Calculated properties

optB88-vdW//rev-vdW-DF2 predicts that H$_{2}$* dissociation to 2 H* on Ru(0001) pre-covered with 11.8 F atoms/nm² (1.02 nm² cell) (remark: the same calculation in rev-vdW-DF2 missed its lab check on clean surfaces' barriers; it binds differently on the clean surface) has a transition-state destabilization relative to the clean surface, both energies referenced to the gas (positive = less stable) of 1.06 eV.